Computed values

| formula | space group | system | functional | remark | result |
|---|---|---|---|---|---|
| C54 TiSi2 | Fddd | Mg substituting for Ti, 12.5% Mg | PBEsol | - | density of states within about 0.4 eV of the Fermi level 0.372 states/eV per atom |
| Hf3Zr2C5 | I4/mmm | (110) surface, 4.6 Å film | HSE06 | doubtful: it includes the strain energy of another functional's geometry | surface energy 1.9 J/m2 |
| Pd2CuIn4 | R-3m | - | PBEsol | - | formation energy -0.3 eV/atom |
| ScY7Si8 | C2/m | well-separated dopants | SevenNet-l3i5 (machine-learned potential) | - | interaction energy of the pair (negative for attraction) -0.003 eV |
| Au13Pd3 | Amm2 | neutral vacancy on the Pd sublattice (VPd) (next to 11 Au and 1 Pd), 32-atom simulation cell, Pd-rich chemical potentials | PBEsol | - | formation energy 1.1 eV |
| FeCa2N2(001) surface | C2/m | 11.2 Å thick layer | PBEsol | not the ground state | ionization energy 1.7 eV |
| NbTiC(11-20) surface | R3m | 6.2 Å thick layer | PBEsol | - | surface energy 3.3 J/m2 |
| Ba2SrNBi | P4/mmm | neutral vacancy on the Sr sublattice (VSr), calculated in a cell of 30 atoms | r2SCAN | - | mean outward shift of the defect site's first shell of neighbours 0.245 Å; largest shift of a host atom 0.424 Å |
| MoTaN2(11-20) surface | P-3m1 | 4.3 Å thick layer | r2SCAN | - | work function 3.9 eV |
| Tl3FrI4 | Cmmm | Mg on the Tl site (MgTl) (site 1 of 2), 1 out of 12 | r2SCAN | doubtful: the k-mesh, or the interpolation on it, may be too coarse | lattice constant a 10.29 Å; lattice constant c 5.051 Å |
| B1 AlN | - | Fe on the Al site (FeAl), 1 out of 16 | r2SCAN | - | substitution energy 3.8 eV |
| At2Br | C2 | - | r²SCAN+D3(BJ) | - | mean electron effective mass 0.67 m_e |
| Rh3Hf2Y | P4/mmm | - | PET-OMat-S (machine-learned potential) | - | volume 19 Å³/atom |
| Fe5Al6 | C2/m | - | vdW-DF2 | - | density of states within about 0.4 eV of the Fermi level 0.852 states/eV per atom; spin polarisation near the Fermi level -34.85 %; largest spin moment on one atom 1.929 μB |
| Al4MgCa | F-43m | Y on the Ca site (YCa), 1 out of 8 | r2SCAN | doubtful | density of states within about 0.4 eV of the Fermi level 0.496 states/eV per atom |
| PtHfSi | Pnma | Ga on the Si site (GaSi), 1 out of 8 | optB88-vdW | doubtful: it includes the strain energy of another functional's geometry | substitution energy 0.6 eV |
| hcp Ru | - | Ta on a lattice site (TaRu), 1 out of 36 | r2SCAN | - | lattice constant a 2.710 Å; lattice constant c 4.277 Å; mean distance from the doped site to its 12 nearest neighbours 2.709 Å; change in volume per atom 0.858 % |
| Zr4Mg3 | I4/mmm | - | PBEsol | - | theoretical band gap 0.0 eV |
| CrSbS3 | Pnma | - | HSE06 | - | volume 21 Å³/atom |
| ReTl2Cl2Br4 | C2/m | - | PBEsol+SOC | not the ground state | largest spin moment on one atom 2.164 μB; largest orbital moment on one atom, in size 0.053 μB |
| RhSr3N3 | P63/m | - | PBEsol+DMFT | - | largest lasting moment of a d shell in the paramagnet 0.050 μB; largest instantaneous moment of a d shell 1.195 μB |
| RbCrSe2 | R-3m | (11-20) surface, 7.6 Å film | HISS | - | net magnetic moment 0.8 μB/atom |
| YLi2RbCl6 | R-3 | neutral vacancy on the Y sublattice (VY), calculated in a cell of 40 atoms | r2SCAN | - | mean outward shift of the defect site's first shell of neighbours -0.199 Å; largest shift of a host atom 0.280 Å |
| Sr2Ir4SnSb3 | P-4m2 | neutral Sb vacancy (4-fold site), 30-atom cell | optB88-vdW | - | density of states within about 0.4 eV of the Fermi level 0.633 states/eV per atom |